Crystal & Space group & Case & Functional & Remark & Result \\
\hline
MoO(OH)Cl₂ surface species on tetragonal MoSi₂(110) with Mo and Si in the outermost layer & - & - & optB88-vdW//rev-vdW-DF2 & the same calculation in rev-vdW-DF2 missed its lab check & formation energy (against Mo(s), HCl(g), H2O(g) and H2(g)) -4.70 eV \\
amorphous Si₃N₄ surface terminated with 4.3 NH₂ and 4.3 NH per nm² & - & etch step (*N)2(*NH)Si(OH) + H2O(g) → (*N)(*NH)Si(OH)2 + *NH (H2O breaking the Si-N back bond (to *N)), at the Si atom initially bonded to one O (1.64 Å) and three N (1.71, 1.79, 1.86 Å), 1.86 Å bond cleaved, 1.16 nm² surface cell & transition-state theory on HSE06-D3(BJ)//r²SCAN+rVV10 & r2SCAN+rVV10 missed its lab check on barriers; a higher saddle may lie on the way; its edge-sharing tetrahedra may be unusually reactive; one patch of a glass that a learned potential made; one site of one small amorphous model; the surface is metastable, as it has a lower form & log10 of the rate of crossing the barrier in s⁻¹ (from the gas at 1 Torr, per free site, 250 °C) -7.7; log10 of the rate of crossing the barrier in s⁻¹ (from the gas at 1 Torr, per free site, 600 °C) -3.8; log10 of the rate constant of crossing the barrier in s⁻¹ (from the adsorbed state, 25 °C) -15.8; log10 of the rate constant of crossing the barrier in s⁻¹ (from the adsorbed state, 250 °C) -3.9; log10 of the rate constant of crossing the barrier in s⁻¹ (from the adsorbed state, 600 °C) 2.4 \\
unmodified platinum (111) & - & ordered monolayer of the carboxylic acid C3H6O2 (R-COOH → RCOO* + ½ H2, R = ethyl), coverage 3.75 molecules nm⁻², 1 per surface cell & rev-vdW-DF2 & this kind of calculation missed its lab check & monolayer thickness (from the uncoated surface's top atom to the molecules', not counting H) 4.3 Å \\
rock-salt TiN & Fm-3m & Mn migration by the vacancy mechanism, path: the lowest for long-range travel, on Ti's site, paired with a vacancy of Ti & RPBE & not checked against measurements & migration barrier 2.94 eV \\
amorphous HfO₂ with 6.7 OH groups/nm² & - & N atom (bonded to 2 C and Zr, and to Hf of the surface) of intact adsorbed ZrCp(NMe2)3, adsorbate coverage of 0.84 per nm² & HSE06 ΔSCF on r²SCAN+rVV10 geometries & not checked against measurements; one small patch, and a learned potential made the glass; a bond of the surface opens & core-level N 1s binding-energy shift (relative to N bonded to 2 C and Zr in gaseous ZrCp(NMe2)3, a mean over 3 such atoms) -0.14 eV \\
amorphous In-Ga-Zn oxide (In:Ga:Zn = 2:1:1) & - & O atom (bonded to 2 In and 2 Zn; 2.74 Å from the defect) at an O vacancy with one H 2.9 Å away (charge -1; as H on metal; the missing O was bonded to 2 In, 1 Ga and 1 Zn; the metals nearest to the vacant site are Ga at 1.6 Å, In at 1.9 Å, Zn at 2.3 Å, In at 2.3 Å and Zn at 3.0 Å) & HSE06 on r²SCAN geometries & such values missed their lab check; a learned potential made the glass; it may ionize in a larger cell; metals trap two of the electrons, and in HSE06 such forms are almost never as stable as charge +1 & quadrupole coupling C_Q of ¹⁷O -1.41 MHz \\
ZnO:Ca (25 cat%), layered hexagonal structure with the layers fixed flat & - & Zn₃₆Ca₁₂O₄₈ SQS supercell, one configuration, coherent with wurtzite (0001) at +2% biaxial strain & r2SCAN & not checked against measurements & energy relative to the wurtzite film 98.3 meV per formula unit \\
InSb (F-43m) with Sn on 3.12% of the Sb sites (4.5×10²⁰ cm⁻³) & - & periodic array of neutral dopants, at the undoped r2SCAN+rVV10 lattice, no spin-orbit coupling & HSE06 on r²SCAN geometries & not checked against measurements & Fermi level below the valence band edge (undoped host with as many holes in rigid bands) 0.203 eV; density of states at the Fermi level (undoped host with as many holes in rigid bands) 3.5e+21 per eV per cm³ \\